Computed values

A defect pair of a Ca substitutional on Ga and a Mn substitutional on Ga in α-GaN (charge 0, spin 3/2, about Cs symmetry, nucleus: Ga with 4 N at 1.93 to 1.95 Å, 3.23 Å from the atom with the most spin, mean of 2 alike) was studied in PBEsol on HSE06 geometries (remark: the sign means little, as η is near 1), where its ⁶⁹Ga quadrupole coupling constant equals 4.34 MHz.
Be on Ga's site next to Ti on Ga's site in beta-Ga2O3 [C2/m] (charge +1, spin 1/2, on the Ga site with 4 O at a mean 1.84 Å and the Ga site with 6 O at a mean 2.00 Å, about Cs symmetry, nucleus: Ga with 6 O at 1.94 to 2.10 Å, 4.18 Å from the atom with the most spin, mean of 2 alike) was studied in PBEsol on HSE06 geometries, where its ⁶⁹Ga quadrupole coupling constant equals 8.59 MHz and its spin-up minus spin-down electron count in the atom's Voronoi cell equals -0.001 electrons.